Simulation summary

r2SCAN with spin-orbit coupling run on rhombohedral bismuth telluride (Bi2Te3) (R-3m, rhombohedral) finished: band gap calculated with r2SCAN including spin-orbit coupling = 0.22 eV
DFT-r2SCAN run on AgScS2 (R-3m), (0001) surface (remark: perhaps lowered by a distortion) finished: surface formation energy = 0.5 J/m²
DFT-PBEsol run on Ge4S5 (P-3m1) finished: modulus of elasticity in shear = 20 GPa, E-modulus = 51 GPa
DFT-HSE06 run on tetragonal TaV3O10 (P4/n, tetragonal) finished: computed bandgap = 2.5 eV
r2SCAN, from the optical spectrum run on Cu2AlO2 (P-3m1) finished: Drude plasma frequency = 2.51 eV
DFT-r2SCAN run on triclinic TlLa2TaMo2O12 (P-1, triclinic) finished: formation enthalpy = -2.8 eV atom⁻¹
DFT-r2SCAN run on cubic Sc8O7N (Fm-3m, cubic) finished: modulus of elasticity in shear = 125 GPa, E-modulus = 309 GPa
Boltzmann equation in r2SCAN run on hexagonal LuGaO3 (P6_3cm, hexagonal), temperature: 300 finished: κ_l,avg at T = 300 K (r²SCAN) = 15.2 W/(m K), smallest principal value of the lattice thermal conductivity tensor at 300 K from the Boltzmann transport equation with r²SCAN = 14.41 W/(m K), lattice thermal conductivity anisotropy ratio κ_max/κ_min at 300 K (BTE, r2SCAN) = 1.17, average phonon linewidth-to-frequency ratio at 300 K from the Boltzmann transport equation with r2SCAN = 1.84 %, proportion of κ_L due to wave-like phonon tunnelling at 300 K (Boltzmann equation, r2SCAN) = 4.00 %
DFT-r2SCAN run on rhombohedral Pr3Th4N7 (R3, rhombohedral) finished: width of the transparency window above the lowest plasmon = 0.26 eV, spectral bandwidth of optical hyperbolicity = 0.00 eV, chroma √(a*² + b*²) = 47, CIE 1976 lightness (L*) = 42, colour coordinate a* = 47, b* = -5
r2SCAN+rVV10 run on tetragonal aluminum monoxycarbide (Al2CO) (I-42d, tetragonal) finished: average volume per atom = 11 Å^3/atom
r2SCAN+rVV10 run on rhombohedral Sb4TeSe5 (0001) (R3m, rhombohedral) finished: surface formation energy = 0.2 J/m²
r2SCAN+rVV10 run on monoclinic LiAgGaAlO4 (Pc, monoclinic) finished: density ρ = 4.84 g/cm³, signed distance to the hull of all other phases (positive above) = 97 meV atom⁻¹, E_coh = 5.01 eV atom⁻¹